{"compound": "(001)-oriented m-Hf0.5Zr0.5O2 (P21/c) between two platinum (110) electrodes shorted to each other", "system": "8 cation planes thick, ordered alloy, clamped to the polar phase's lattice, twofold axis a along the polar phase's long axis, fcc Pt strained to fit the film, abrupt single-domain model, at the wider of its two interfaces", "method": "r²SCAN+rVV10", "remark": "not checked against measurements; the electrode is strained by up to 5.7%; an electrode reconstructed", "areal density of contacts from the film's O to the electrode's Pt [per nm²]": 8.8, "shortest length of contacts from the film's O to the electrode's Pt [Å]": 1.99, "mean length of contacts from the film's O to the electrode's Pt [Å]": 2.15, "areal density of contacts from the film's Zr to the electrode's Pt [per nm²]": 6.3, "shortest length of contacts from the film's Zr to the electrode's Pt [Å]": 2.78, "mean length of contacts from the film's Zr to the electrode's Pt [Å]": 3.03}